DFT results

formula  symmetry  method  remark  total magnetic moment per atom [μB per atom]
trigonal BiO9Ru3  P3c1  r2SCAN+rVV10  -  0.00
trigonal In2O5Ru  P-3m1  r²SCAN  the magnetic order is undecided  0.00